According to MS0, rhombohedral ordered Sn0.6Ge0.1Si0.3 in R3m has a calculated VBM–CBM gap of 0.00 eV.